amorphous InGaZnO4 with a low mass density of 5.24 g cm⁻³, O atom (bonded to 1 In, 1 Ga and 1 Zn; 4.00 Å from the defect) at interstitial H (charge -1; as a hydroxyl; nearest metals Zn at 2.4 Å, Zn at 2.4 Å, Ga at 2.7 Å, In at 3.0 Å and Zn at 3.4 Å) by HSE06 on r²SCAN geometries (remark: such values missed their lab check; a learned potential made the glass; metals trap two of the electrons, and in HSE06 such forms are almost never as stable as charge +1; includes a lasting rearrangement of the glass) => ¹⁷O quadrupolar coupling constant C_Q 6.23 MHz
Si_3≡C• defect near the interface of SiO2 on the polar faces of 4H-SiC, 0.8 Å into the 4H-SiC from interface 2, the C face, (000-1), of 4H-SiC against SiO2, total charge 0, reaction: C-H → bare C + H on a nearby anion by HSE06 + transition-state theory with a kT/h prefactor (remark: one path at one site in one model; this method missed its lab check) => decadic logarithm of the forward rate constant in 1/s, corrected for zero-point energy, at 125 °C -19.8, decadic logarithm of the forward rate constant in 1/s, corrected for zero-point energy, at 400 °C -6.2
non-crystalline HfO2 carrying 6.7 OH per nm² of surface, O atom (in C5HF6O2; bonded to C; accepting an H bond from O) of reacted hexafluoroacetylacetone (enol) (split into C5HF6O2 (on Hf) and H (on O)), coverage 0.84 × 10¹⁴ cm⁻² by r²SCAN ΔSCF on r²SCAN+rVV10 geometries (remark: its lab check passed, but had no case like this; one small patch, and a learned potential made the glass; other products may be lower) => O 1s BE (vs. E_vac of the adsorbate-free surface, one-point calibration to experiment) 536.40 eV, O 1s chemical shift referenced to the substrate's own O 1s line 2.05 eV, initial-state O 1s chemical shift referenced to the substrate signal 1.38 eV, screening component of the substrate-referenced oxygen 1s binding-energy shift 0.67 eV
solid Ga(iPr-amd)3, molecular crystal, space group R3, 1 formula unit per primitive cell, hypothetical packing copied from the In analogue, an ordered model of a disordered crystal by rev-vdW-DF2 (remark: this method missed its lab check on differences between like compounds; melting and decomposition are ignored; this method overstates metal-organics' vapor pressures, on average over tenfold; this functional's sublimation energies depend on the pseudopotentials) => log10 vapour pressure (Pa) at 25 °C -6.2, log10 vapour pressure (Pa) at 125 °C 0.1, log10 vapour pressure (Pa) at 175 °C 2.1, log10 vapour pressure (Pa) at 225 °C 3.7, T_subl at p_sat = 1 Torr 449 K
alpha-quartz silicon(IV) oxide in P3_221, #154, O_i–O_i pair, q = +1, C1 with pseudo-C2 symmetry by PBEsol at r²SCAN's lattice => O-O bond distance at the defect site 1.176 angstrom
monoclinic ZrO2 in P21/c, Os on Zr's site, net spin 1 μB at charge -3 and 0 μB at charge -4, in a metastable form at charge -3 by HSE06 (remark: one charge is never the lowest (negative U); such barriers missed their lab check, and real ones can be far lower) => E_b,n (classical, CC diagram, q = -3 before capture) 0.02 eV, ΔE_b for e⁻ capture (Marcus), initial charge state -3 0.02 eV
TiN (100), bare, MoOCl4 adsorbed on a full inhibitor layer of butylphosphonic acid (bound by BuPO3H2 → PC4H10O3* + ½ H2; 5.6 per nm²), surface cell area 1.78 nm², p = 10 Pa by transition-state theory on r²SCAN+rVV10 (remark: not checked against measurements; each molecule is taken to wait as the bound ion; the adsorbed precursor is ionized, so this holds only at about one per cell; with estimated vibrations) => base-10 logarithm of the equilibrium fractional coverage of the intact adsorbate at 400 °C, without reactions -2.4
reaction RhCp(CO)2* → Rh(cyclo[CCHCHCHCH])(CO)2* + H* on Rh(111) precovered with 12.7 H per nm², in-plane cell area 1.57 nm² by harmonic transition-state theory on optB88-vdW//rev-vdW-DF2 (remark: the same calculation in rev-vdW-DF2 missed its lab check on clean surfaces' barriers; may be too fast, as any rise to the separated fragments isn't counted) => log₁₀ of the forward rate constant k_f (s⁻¹) at 200 °C 0.3, log₁₀ of the forward rate constant k_f (s⁻¹) at 300 °C 2.5, log₁₀ of the forward rate constant k_f (s⁻¹) at 400 °C 4.1, log10(reaction probability per collision from the gas) at 300 °C, site blocking by the layer ignored 0.0
a-InGaZnO (In:Ga:Zn = 1:3:6), Zn atom (bonded to 4 O; 2.79 Å from the defect) at interstitial H (charge -1; as H on metal; nearest metals Zn at 1.7 Å, In at 1.9 Å, Zn at 2.8 Å, Zn at 2.9 Å and Zn at 3.2 Å) by HSE06 on r²SCAN geometries (remark: such values missed their lab check; a learned potential made the glass; usually not the lowest form at this charge) => electric quadrupole interaction constant C_Q(⁶⁷Zn) -19.6 MHz
ordered Hf0.5Zr0.5O2 in Pc, #7, Al_Zr–V_O pair, polar orthorhombic phase, Hf and Zr in alternate (001) planes, charge +2, spin 1/2, on the O site with 2 Hf and 2 Zr at a mean 2.19 Å, about C1 symmetry, nucleus: O with 1 Al at 1.95 Å, 1 Hf at 2.34 Å and 1 Zr at 2.51 Å, with the most spin by DD-PBE0 on HSE06 geometries => ¹⁷O isotropic hyperfine coupling constant -44.4 MHz, ¹⁷O anisotropic hfi parameter (A∥ − a)/2 -116 MHz, nuclear quadrupole coupling constant of ¹⁷O -12.5 MHz, net unpaired spin inside the atomic Voronoi polyhedron 0.765 electrons
reaction Al(Me-amd)(CH3)* → Al(Me-amd)* + CH3* on Ru(10-15), Me-amd: N,N'-dimethylacetamidinate by r²SCAN+rVV10//rev-vdW-DF2 (remark: this method puts whole depositions too far uphill) => reaction energy relative to isolated adsorbed species, without coadsorbate interactions -0.50 eV
amorphous In-Ga-Zn oxide (In:Ga:Zn = 4:2:3), Zn atom (bonded to 4 O; 3.91 Å from the defect) at interstitial H (charge +1; as a hydroxyl; nearest metals Zn at 2.3 Å, Zn at 2.4 Å, Zn at 2.4 Å, In at 2.5 Å and Ga at 3.0 Å) by LAK on r²SCAN geometries (remark: such values missed their lab check; a learned potential made the glass) => electric quadrupole interaction constant C_Q(⁶⁷Zn) -18.6 MHz
missing oxygen atom in amorphous In-Ga oxide with an In-to-Ga atomic ratio of 1:1, sample #1, 180 atoms by r²SCAN (remark: a learned potential made the glass; not checked against measurements) => migration energy for long-range transport measured from the global-minimum site, charge state +2 1.38 eV
borosilicate glass (BSG) with 4 B atoms per 15 Si atoms (Si30B8O72 cell), reaction B-O + HF → B-F + H-O of one molecule with one B-O bond, one site picked for a low-lying product, d(B–O) = 1.38 Å, ∠B–O–B = 130°, attacked B bound to 3 O, leaving O to 2 B by PBE0-D3(BJ) on r²SCAN+rVV10 geometries (remark: barely checked against measurements; the glass is a bond-switching model; probably about 0.2 eV too low, to judge by coupled cluster on molecules) => energy of the transition state with respect to the separated reactants (free molecule and glass) 0.52 eV, ΔE‡ relative to the molecule's lowest minimum beside the bond 0.83 eV
single gas-phase pair of neutral Hf and Au atoms, lowest electronic state found, unrestricted calculation by scalar-relativistic ωB97M-V (remark: unlike r2SCAN's) => net number of unpaired electrons at 0.8 Å 1, net number of unpaired electrons at 1.4 Å 1, net number of unpaired electrons at 1.5 Å 1
Al(C2H5)3(ads) + TiF4(ads) → Al(C2H5)3F(ads) + TiF3(ads) on Al-terminated γ-TiAl(110) by r²SCAN+rVV10//rev-vdW-DF2 (remark: the same calculation in rev-vdW-DF2 missed its lab check; only an estimate, as no saddle converged; the slab's lower magnetic state isn't used) => barrier height from the separately adsorbed reactants 1.00 eV
O vacancy near the SiO2/Si(001) interface (model 2), 1.4 Å into the Si from interface 1, total charge 0, reaction: Si-Si + H2O → Si-OH + H-Si by r²SCAN (remark: one path at one site in one model; may include a change elsewhere in the stack; only H's modes are counted, with one too many at the saddle; not checked against measurements) => ZPE correction to the forward barrier (H) -0.089 eV, ZPE correction to the forward barrier (D) -0.063 eV, ΔZPE of the reverse barrier with hydrogen 0.029 eV, zero-point vibrational energy correction to the reverse activation barrier, deuterium isotope 0.021 eV, zero-point energy contribution to ΔE of reaction, with hydrogen -0.118 eV, ΔE_ZPE (reaction, D) -0.084 eV
gaseous WH2F, name: fluorodihydridotungsten by binary-encounter-Bethe (BEB) theory on Hartree-Fock orbitals with an ωB97M-V threshold (remark: not checked against measurements; Hartree-Fock's electronic state may differ from DFT's) => total electron ionization cross section at 10 eV 0.0978 Å², total electron ionization cross section at 12 eV 0.359 Å², total electron ionization cross section at 15 eV 1.22 Å², total electron ionization cross section at 20 eV 2.73 Å², total electron ionization cross section at 30 eV 4.84 Å², total electron ionization cross section at 50 eV 6.38 Å²
gas-phase negative ion formation via e⁻ + Si2H3 → SiHSiH + H⁻, parent molecule: disilenyl radical by ωB97M-V//ωB97X-D3(BJ) (remark: not checked against measurements) => thermochemical threshold at 0 K 1.26 eV
wurtzite aluminium nitride, Ni_Al, total magnetic moment 2 μB for q = +1 and 3 μB for q = 0 by HISS (remark: such barriers missed their lab check, and real ones can be far lower) => ΔE_b for hole capture, q = 0 (classical, from potential energy curves along the configuration coordinate) 0.01 eV, nonradiative hole capture barrier in the Marcus approximation, charge state 0 before capture 0.02 eV
Al-Ca compound Al2Ca in Fd-3m, #227, Al_Ca-V_Ca pair by r²SCAN (remark: this method missed its lab check on diffusion in compounds) => activation barrier for hopping 1.06 eV, activation energy for diffusion (formation + migration), stoichiometric crystal at 300 °C 3.84 eV
amorphous In-Ga-Zn oxide (In:Ga:Zn = 2:1:2), metal with a share of the trapped electrons at an O vacancy holding one H (charge -1; with two electrons trapped on metals) by LAK ΔSCF on r²SCAN geometries (remark: not checked against measurements; a learned potential made the glass; without the cell's charged background, about 0.2 eV higher per unit of positive charge; some sites may ionize in a larger cell; some sites aren't minima in HSE06; some sites include a lasting rearrangement of the glass; most sites are probably less stable than at charge +1) => mean In 3d core-level binding-energy shift over 10 In sites (relative to the In mean in the defect-free film) -0.34 eV, minimum In 3d core-level binding-energy shift over 10 In sites (relative to the In mean in the defect-free film) -0.71 eV, In 3d BE shift vs. the defect-free film's In mean (highest of 10 sites occupied by In) -0.04 eV
clean (110) surface of tungsten, reaction [S]* + MoCl5 → Cl* + [S]MoCl4* at a full inhibitor layer of benzenethiol (bound by PhSH → C6H5* + S* + ½ H2; 2.0 per nm²), A = 1.48 nm² per cell by r²SCAN+rVV10 (remark: not checked against measurements; from a constrained structure, not a true saddle) => transition-state energy relative to the separated reactants -1.49 eV, transition-state energy relative to the adsorbed state 0.68 eV
bare, unpassivated (001) surface of the C54 polymorph of TiSi2, surface Si atom (bonded to 2 Si and 3 Ti, and to N of the adsorbate; 0.1 Å above the adsorbate-free surface's top heavy atom) beside intact adsorbed NH2, coverage 0.64 × 10¹⁴ cm⁻² by PBEsol ΔSCF on r²SCAN+rVV10 geometries (remark: its lab check passed, but had no case like this; the thin slab distorts; the surface is metastable, as it has a lower form) => Si 2p3/2 core-electron binding energy (CEBE) from E_F on a scale anchored to one measured line 99.89 eV, Si 2p3/2 chemical shift referenced to the substrate's own Si 2p3/2 line 0.73 eV
H-covered Si(001)-2×1, reaction PH3(g) + H* → PH2* + H2(g) (exchange with a surface group; the two bonds swap partners) at a surface Ge atom next to Ge, 2.36 nm² cell by r²SCAN+rVV10 (remark: not checked against measurements) => forward reaction barrier from the adsorbed state 2.11 eV, transition-state energy relative to the separated reactants 1.92 eV, E_a,rev (from adsorbed products) 2.25 eV, effective energy barrier including the desorption step (largest climb from any state to any later state) 2.11 eV
the reaction SiN* → N* + Si* on Al/Ir-terminated IrAl(110) by harmonic transition-state theory on optB88-vdW//rev-vdW-DF2 (remark: the same calculation in rev-vdW-DF2 missed its lab check on barriers) => log₁₀ of the forward rate constant k_f (s⁻¹) at 200 °C 5.6, log₁₀ of the forward rate constant k_f (s⁻¹) at 300 °C 6.9, log₁₀ of the forward rate constant k_f (s⁻¹) at 400 °C 7.8, log10 of the reverse rate coefficient in s⁻¹ per surface site at 300 °C, for unit coverages of the reacting species 8.7
cleavage of the Sn(OH)–Cl bond in gas-phase SnCl(OH) by r²SCAN-D4//ωB97X-D3(BJ) (remark: not checked against measurements) => bond strength (BDE, 0 K) 4.19 eV
clean Si0.25Ge0.75(001) 2x1, reaction PH3(g) → PH2* + H* (dissociative adsorption) at the two atoms of one dimer (bare Si and bare Si), A = 2.51 nm² per surface cell by HSE06-D3(BJ)//r²SCAN+rVV10 (remark: r2SCAN+rVV10 missed its lab check on barriers; one random arrangement of the alloy) => forward reaction barrier from the adsorbed state 0.83 eV, transition-state energy relative to the separated reactants -0.56 eV, reverse barrier 1.78 eV
monoclinic ZrO2, space group P21/c, doped with gallium (12.5% of cation sites) and containing 3.12% compensating oxygen vacancies, Zr28Ga4O62 SQS supercell, one configuration, matched to the polar phase's (111) plane at +2% biaxial strain, own lowest-energy orientation by r²SCAN+rVV10 => Born effective charge Z* of Ga (average) 3.49 e, Born effective charge Z* of Zr (average) 5.24 e, Born effective charge Z* of O (average) -2.59 e
body-centered cubic molybdenum, Si_Mo by r²SCAN (remark: the same calculation in PBEsol missed its lab check) => trace of the relaxation volume tensor -3.6 Å³, strain derivative of the formation energy under tensile biaxial strain in the (110) plane 69 meV/%, slope of defect formation energy vs. axial tensile strain, uniaxial stress in the [100] direction 31 meV/%
amorphous oxide of Ga and Zn in the atomic ratio 1:5, O atom (bonded to 1 Ga and 3 Zn; 3.48 Å from the defect) at an O vacancy (charge 0; the missing O was bonded to 4 Zn; nearest metals Zn at 1.5 Å, Zn at 1.6 Å, Zn at 2.3 Å, Zn at 2.4 Å and Zn at 3.6 Å) by LAK on r²SCAN geometries (remark: such values missed their lab check; a learned potential made the glass) => ¹⁷O quadrupolar coupling constant C_Q 3.41 MHz
layered hexagonal (held flat) GaN with Ca on 16.7% of the cation sites and Ti on 16.7% of the cation sites, stress-free, one quasi-random Ga32Ca8Ti8N48 cell by r²SCAN+rVV10 (remark: not checked against measurements) => total energy relative to the wurtzite structure 270.2 meV per formula unit